First-principles data

Task: estimate the DFT (PBEsol) result for La₃Zn₃SiGe₂ (space group R32).
Answer: longitudinal speed of sound in a polycrystal 4.933 km/s, transverse speed of sound in a polycrystal 3.021 km/s and elastic Debye temperature 353.4 K

Task: estimate the MACE-MPA-0 (machine-learned potential) result for K₂NaSb (space group F-43m).
Answer: longitudinal speed of sound in a polycrystal 2.757 km/s, transverse speed of sound in a polycrystal 1.495 km/s and elastic Debye temperature 155.2 K

Q: What does MACE-MPA-0+D3(BJ) (machine-learned potential) give for In₂Ga₂AlAs₃P₂ (space group Cm)?
A: The longitudinal speed of sound in a polycrystal is 4.991 km/s, the transverse speed of sound in a polycrystal is 2.617 km/s and the elastic Debye temperature is 302.7 K.

Q: What does DFT (PBEsol) give for Al₅P₄Sb (space group Cm)?
A: The longitudinal speed of sound in a polycrystal is 6.808 km/s, the transverse speed of sound in a polycrystal is 3.790 km/s and the elastic Debye temperature is 448.9 K.